Calculated properties

Task: estimate the LDA result for a (100)-oriented Ga<sub>2</sub>Ca<sub>2</sub>Sr surface in I4/mmm, #139 (d<sub>slab</sub> = 14.5 Å) (remark: doubtful: it includes the strain energy of another functional's geometry).
Answer: surface energy 0.60 J/m²